* wurtzite AlN [P6_3mc], point defect B_N, charge +4, B relaxed off the site, like an interstitial beside a vacancy: PBEsol distance from B to Al (the 4th nearest Al among the neighbors of B and of its starting site) 2.88 Å, stretching force constant between B and Al (the 4th nearest Al among the neighbors of B and of its starting site) 0.1 eV/Å², distance from B to Al (the 5th nearest Al among the neighbors of B and of its starting site) 4.12 Å, stretching force constant between B and Al (the 5th nearest Al among the neighbors of B and of its starting site) 1.8 eV/Å²